{"compound": "thallium bismuth telluride (Tl₅BiTe₄)", "system": "(110)-oriented slab, ~9 Å thick, indexed on the ordered crystal's axes", "method": "HSE12s", "computed smallest direct gap [eV]": 1.245}
{"compound": "trigonal lead cadmium sulfide (Pb₅CdS₆)", "space_group": "P3̄m1", "system": "(101̄0) surface, film 10.7 angstroms in thickness", "method": "MS-PBEl", "computed smallest direct gap [eV]": 1.061}